{"compound": "Fe3H2O12Si4", "space_group": "P1", "method": "r2SCAN+U+rVV10", "cell volume per atom [Å3/atom]": 11.0}
{"compound": "BiO3Y", "space_group": "R-3", "method": "DFT (r2SCAN)", "electronic contribution to the dielectric constant": 4.25, "lowest optical phonon frequency at Γ [cm⁻¹]": 102, "frequency of the highest optical mode at the Γ point (LO–TO splitting included) [cm⁻¹]": 655}
{"compound": "O7Si2Tl6", "space_group": "P-3", "method": "the study of doping limits (r2SCAN, against HSE06's band edges)", "p-type dopability limit above the valence band edge [eV]": 0.20}
{"compound": "CsCl-type AlRh", "method": "DFT (r2SCAN)", "spin polarization P of the electric current (P < 0 for minority spin) [%]": 0.00, "smallest principal plasma frequency [eV]": 4.98, "free-carrier plasma frequency along the direction where it is highest [eV]": 4.98, "resistivity × mean free path (ρλ) [10⁻¹⁶ Ω m²]": 17.3, "resistivity–mean free path product along the most favorable axis [10⁻¹⁶ Ω m²]": 17.3, "worst-axis ρλ product [10⁻¹⁶ Ω m²]": 17.3}